Computed values

tetragonal ordered Mg0.5Cd0.5Se (P4/mmm) was studied in SCAN (remark: doubtful: it includes the strain energy of another functional's geometry), where its enthalpy of formation equals -0.99 eV atom⁻¹.

Within LDA, NiPdAu2Sn8 (I4/mmm) (remark: doubtful: it includes the strain energy of another functional's geometry) is found to have an enthalpy of formation of -0.21 eV atom⁻¹.

cubic V6InSb (Pm-3) was studied in PET-OMat-S (machine-learned potential), where its enthalpy of formation equals -0.03 eV atom⁻¹.

tetragonal YTiSe (P4/nmm) was studied in MACE-MPA-0 (machine-learned potential), where its enthalpy of formation equals -0.99 eV atom⁻¹.

tetragonal BaRhSnGe2 (I4mm) was studied in MACE-MPA-0 (machine-learned potential), where its enthalpy of formation equals -0.56 eV atom⁻¹.

tetragonal ordered Ba0.5Ca0.5IrN (P-4m2) was studied in PET-MAD-S 1.6 (machine-learned potential), where its enthalpy of formation equals -0.69 eV atom⁻¹.

tetragonal TiWGe (I4mm) was studied in GGA-PBEsol, where its enthalpy of formation equals -0.26 eV atom⁻¹.

Zn2ScIn3O8 (R-3m) was studied in r2SCAN+D3(BJ)-ATM, where its enthalpy of formation equals -2.12 eV atom⁻¹.

Within r²SCAN, trigonal Hf2SnPtS8 (P3m1) (remark: doubtful: it includes the strain energy of another functional's geometry) is found to have an enthalpy of formation of -1.15 eV atom⁻¹.

Within MACE-MPA-0+D3(BJ) (machine-learned potential), cubic LiNbOsPb (F-43m) is found to have an enthalpy of formation of 0.02 eV atom⁻¹.

Within SOGGA, CdHgZn2Se4 (P-42m) is found to have an enthalpy of formation of -0.47 eV atom⁻¹.

orthorhombic CuSn3O4 (Pmm2) was studied in LDA, where its enthalpy of formation equals -1.15 eV atom⁻¹.

monoclinic KRbAuBr3Cl (Pm) was studied in LDA (remark: doubtful: it includes the strain energy of another functional's geometry), where its enthalpy of formation equals -1.32 eV atom⁻¹.

tetragonal Cs2CaMgI2Br4 (I4/mmm) was studied in PBEsol+D3 (remark: doubtful: it includes the strain energy of another functional's geometry), where its enthalpy of formation equals -2.16 eV atom⁻¹.

WVS3Se (P3m1) was studied in GGA-PBEsol (remark: doubtful: it includes the strain energy of another functional's geometry), where its enthalpy of formation equals -0.88 eV atom⁻¹.

Within vdW-DF-cx, Au2ZnGeTe4 (I-4) is found to have an enthalpy of formation of 0.10 eV atom⁻¹.